compound  space group  theory  calculated band gap [eV]
BaSbS  No. 129  r²SCAN  0.00